Calculated properties

Co₂Rh (space group #12) by DFT (PBEsol) -> net moment 1.22 μB per atom
Ta₂V₂SrO₉ (space group #36) by r2SCAN meta-GGA -> net moment 0.29 μB per atom